When the C adatom defect in free-standing monolayer MoS2 (2H phase) is calculated with HSE06 (remark: the same atoms are lower as another defect; not checked against measurements), the formation energy when neutral (from graphite) is 5.38 eV.